DFT results

[MACE-MPA-0 (machine-learned potential)] NbZr2O6 (P-3m1, No. 164): lowest optical phonon at the zone centre (negative if imaginary) = 89.46 cm⁻¹
[PBE+D3(BJ)] molybdenum diarsenide (MoAs2) (I4/mmm, No. 139): calculated band gap = 0.00 eV; vs experiment: MoAs2 (C2/m): band gap 0 eV (a metal, no gap)
[GGA-PBE] CoPt2Si6 (I4/mmm, No. 139): calculated band gap = 0.00 eV
[GGA-PBE] ZrPtSi2 (Pmc21), +2% uniaxial strain along [010], other dimensions held: density of states within about 0.2 eV of the Fermi level = 0.497 states/eV per atom
[r²SCAN] SnSi11 (R3) (remark: without LO-TO splitting): highest zone-center phonon = 508 cm⁻¹
[GGA-PBE] CuCr4AlTe8 (F-43m, No. 216), +2.4% uniaxial strain along [110]: volume = 26.5 Å³ per atom
[revPBE] Pd3Au (Pm-3m, No. 221), on the lattice of Cu3Au: mean Fermi velocity = 3.496 10⁵ m/s
[GGA-PBE] CaFe2S4 (I41/amd), at 3 GPa: magnetic moment = 0.00 μB per atom
[r²SCAN] Sc2InN3 (Immm, No. 71): volume = 11.8 Å³ per atom
[GGA-PBEsol] MgTi4O8 (R-3m, No. 166), -1.6% biaxial strain in the (0001) plane: density of states within about 0.4 eV of the Fermi level = 0.337 states/eV per atom, energy relative to the unstrained cell = 6.577 meV/atom, mean in-plane stress, positive in tension = -5.622 GPa
[GGA-PBE] gallium antimonide (GaSb): volume = 30.0 Å³ per atom
[r²SCAN] Sr2HfSnO6 (I4/m, No. 87), -2% uniaxial strain along [110] (remark: doubtful): hole mass (harmonic mean over directions) = 1.980 m_e